Simulation summary

Ge3CSi6 [Cm] was studied in PBE (remark: doubtful: the cell and its end members may not have kept one structure), where its energy of mixing ΔE_mix (reference states: Ge2Si3 and C2Si3, both in space group Cm) equals 39.27 meV per atom.